First-principles data

| Crystal | Case | Theory | Remark | Result |
|---|---|---|---|---|
| freestanding Hf0.5Zr0.5O2 membrane with (101) faces and 8 cation layers, derived from the tetragonal P42/nmc polymorph | hkl for a 3.6 × 3.6 × 5.2 Å cell, Hf/Zr planes alternating, 4 × (O → 2 F) per face per 45 Å² | one-shot HSE06 on r²SCAN+rVV10 orbitals and geometries | not checked against measurements; the film left that phase as it relaxed, and what it became depends on the search | surface excess energy per unit area, averaged over the top and bottom surfaces and referenced to the crystal and free HF and H2O at 0 K -1.173 J/m2; formation energy relative to bulk monoclinic P21/c and gas-phase HF and H2O at 0 K -80.4 meV per cation; total-energy change per oxygen atom of the bare film replaced by 2 F, with uptake of HF and release of H2O (exothermic if negative) -1.654 eV |
| freestanding HfO2 thin film with (111) orientation and 5 cation layers derived from the R3 bulk structure | indexed on a 5.1 × 5.1 × 5.1 Å cell, with 4 H2O taken up on each face per 44 Å² cell, faces named by its polarization as cut | one-shot HSE06 on r²SCAN+rVV10 orbitals and geometries | not checked against measurements; the film left that phase as it relaxed, and what it became depends on the search | slab energy in excess of the bulk crystal and free H2O at 0 K, divided by the total area of both surfaces -0.581 J/m2; ΔE vs. bulk m-phase (P21/c) and free H2O at 0 K 51.2 meV per cation |
| polar o-phase (Pca21) ZrO2 (011) film with 4 layers of metal ions and vacuum on both sides | bulk P ∥ c, 1×2 cell, 1 × (O²⁻ addition at the +P face, O²⁻ removal at the −P face) per 76 Å² cell, ±P as cut | r²SCAN+rVV10 | not checked against measurements; the film left that phase as it relaxed, and what it became depends on the search | surface excess energy per unit area relative to the parent crystal, averaged over both sides 1.661 J/m2; ΔE vs. bulk monoclinic (P21/c) 1015.1 meV per cation; ΔE_vac (P+ surface minus P− surface) 0.71 eV |